Computed values

A surface Mo atom (bonded to 10 Mo, and to I of the adsorbate; level with the adsorbate-free surface's top heavy atom; one of 6 alike) beside intact adsorbed HfI4 on pristine Mo(110) (surface coverage 0.89 nm⁻²) was studied in RPBE ΔSCF on r2SCAN+rVV10 geometries (remark: its lab check passed, but had no case like this; partly dissociated, with a bond stretched by over 18%), where its Mo 3d5/2 BE (vs. E_F, one-point calibration to experiment) equals 227.68 eV and its Mo 3d5/2 chemical shift referenced to the substrate's own Mo 3d5/2 line equals -0.21 eV.